Q: What does OFR2 give for Ta3Ni4 (I4/mmm) ((110) biaxial strain, ε = +1.6%)?
A: The DOS within ~0.2 eV of E_F is 0.503 states/eV per atom.

Task: estimate the rVV10 result for C4H5BrN2O (P-1) (remark: doubtful).
Answer: electron band mass 4.14 m_0